| Compound | Space group | Case | Theory | Surface energy per unit area [J/m²] |
|---|---|---|---|---|
| scandium sesquiselenide (Sc2Se3) | No. 62 | (010) surface plane, film 7.6 angstroms in thickness | GGA-PBE | 0.26 |
| Ru2Ni2SiGe | No. 156 | (11-20) surface plane, film 4.1 angstroms in thickness | PET-OMat-S (machine-learned potential) | 1.60 |